First-principles data

Task: estimate the PBE+D3(BJ) result for Se-site Sb in 1T-hafnium diselenide in P-3m1 (1 out of 18) (remark: doubtful).
Answer: energy of substitution 2.4 eV

Q: What does r2SCAN+SOC give for the (11-20) AuPdSn2 surface in P-3m1 (film 4.2 angstroms in thickness) (remark: doubtful)?
A: The density of states within about 0.2 eV of the Fermi energy is 0.361 states/eV per atom.

Task: estimate the PBEsol result for the (11-20) ordered Mg0.4Zn0.6S surface in R3m (film 7.7 angstroms in thickness).
Answer: ionisation energy 6.2 eV

Q: What does PBE give for the (110) surface of LaNO4 in I41/amd (10.0 Å film)?
A: The EA is 3.0 eV.